| compound | case | theory | mean basal-plane Born effective charge of S (⊥ c) [e] | average Born effective charge of S along the c axis [e] |
|---|---|---|---|---|
| wurtzite Zn0.67Mg0.33O with S on 4.17% of the anion sites | stress-free, one quasi-random Zn32Mg16O46S2 cell | r2SCAN+rVV10 | -1.44 | -1.56 |